Q: What does r2SCAN meta-GGA give for a neutral Al-on-Ti antisite (AlTi) in Al5CuNbTi in P4/mmm (32 atoms/cell)?
A: The near-Fermi-level density of states (DOS, window half-width ≈ 0.4 eV) is 0.487 states/eV per atom.

Task: estimate the PBE+D2 result for a neutral C vacancy in 3C-SiC in F-43m (54-atom cell, C-rich) (remark: doubtful: it includes the strain energy of another functional's geometry).
Answer: E_f 4.64 eV